| Crystal | Space group | System | Method | Remark | Result | experiment |
|---|---|---|---|---|---|---|
| tungsten mononitride | P63mc, No. 186 | (10-10) surface plane, 7.5-Å-thick slab | DFT (PBEsol) | doubtful: the cells may differ in a second way, such as a distortion that only some of them made, so their differences needn't come from the stated change | work function 4.44 eV | WN (phase not stated): work function 5 eV |
| Li2TaNbO6 | R-3, No. 148 | (11-20) surface plane, 5.2-Å-thick slab | DFT (PBEsol) | - | surface energy 0.96 J/m² | - |
| BeMgO2 | P3m1 | - | DFT-LDA | doubtful: it includes the strain energy of another functional's geometry | formation energy -2.82 eV per atom | - |
| ordered InAs0.25P0.75 | P-43m, No. 215 | substitutional silicon impurity at the phosphorus site, sublattice concentration 1/12 | r2SCAN meta-GGA | doubtful | substitution energy 1.84 eV | - |
| Pt7Au | Fm-3m, No. 225 | substitutional silver impurity at the platinum site (next to 12 Pt), sublattice concentration 1/28 | r2SCAN meta-GGA | - | density of states within about 0.4 eV of the Fermi level 1.142 states/eV per atom | - |
| elpasolite Cs2KScCl6 | - | (110) surface plane, 11.7-Å-thick slab | DFT-LDA | - | ionization energy 6.72 eV | - |
| Ca4Sb2Se | P-6m2, No. 187 | - | DFT (PBE) | doubtful: it includes the strain energy of another functional's geometry | formation energy -1.17 eV per atom | - |
| CoF2 | P42/mnm | (100) surface, 9.2 Å film | DFT (PBEsol) | - | largest spin moment on one atom 2.530 μB | - |